BaCaRh4 (space group F-43m) was studied in r²SCAN, where its magnetic moment equals 0.17 μB per atom.
K2Cu(SO4)2·6H2O (space group P21/c) was studied in r²SCAN+U, where its other spins edge below the valence band top equals 0.30 eV and its other spins edge above the conduction band bottom equals 2.74 eV.
YPuO4 (space group P4/mmm) was studied in r²SCAN, where its hole mass (in the ab plane) equals 3.9 m_e and its hole mass (along c) equals 2.2 m_e.
Within r²SCAN, Ni2CuGa (space group Fm-3m) is found to have a states at the Fermi level per eV per atom of its element (Ni 3d) of 0.80, a states at the Fermi level per eV per atom of its element (Cu 3d) of 0.12, a states at the Fermi level per eV per atom of its element (Ga 4s) of 0.045 and a states at the Fermi level per eV per atom of its element (Ga 4p) of 0.40.
Within r²SCAN+rVV10, AgK2Cl3F (space group #71) is found to have a magnetic moment of 0.00 μB per atom.
Within r²SCAN, Sc3RhIn2Al3 (space group P-62m) is found to have a volume of 19.4 Å³ per atom.
CuIrTiSc (space group #216) was studied in r²SCAN, where its shear modulus equals 40.4 GPa, its Young's modulus equals 112 GPa, its Poisson ratio equals 0.38, its density equals 9.26 g/cm³, its hydrostatic bulk modulus equals 158 GPa and its universal anisotropy index equals 0.83.
Cu2CrF6 (space group Pnnm) was studied in r²SCAN+U, where its nearest neighbours (Cr–F) equals 1.91 Å and its nearest neighbours (Cu–F) equals 1.98 Å.
Within r²SCAN+rVV10, RhTe2S6 (space group #12) is found to have an elastic constant (C44) of 15.1 GPa, an elastic constant (C55) of 9.3 GPa, an elastic constant (C66) of 7.2 GPa, an elastic constant (C15) of -0.5 GPa, an elastic constant (C25) of 0.6 GPa and an elastic constant (C35) of 7.8 GPa.
Al3FeY (space group #62) was studied in r²SCAN, where its bulk modulus equals 88 GPa.
Within r²SCAN, PtPd5Hf2 (space group #55) is found to have an interband ε2 (0.5 eV) of 2.7, an interband ε2 (0.75 eV) of 2.2, an interband ε2 (1 eV) of 5.3, an interband ε2 (1.25 eV) of 10, an interband ε2 (1.5 eV) of 14 and an interband ε2 (2 eV) of 31.
Within r²SCAN, AlNiMgLa (space group #36) is found to have a reflectance (450 nm) of 57 %, a reflectance (550 nm) of 57 %, a reflectance (633 nm) of 56 % and a reflectance (650 nm) of 56 %.